According to r2SCAN+rVV10, In5Ga2Bi5 (space group C2/m) has a per-atom electron population of the occupied In(5s) states of 1.4, an In 5s-band center vs. EF (occupied states) of -4.68 eV, a per-atom electron population of the occupied In(5p) states of 1.7, a per-atom electron population of the occupied Ga(4s) states of 1.4, a Ga 4s-band center vs. EF (occupied states) of -5.49 eV and a per-atom electron population of the occupied Ga(4p) states of 1.8.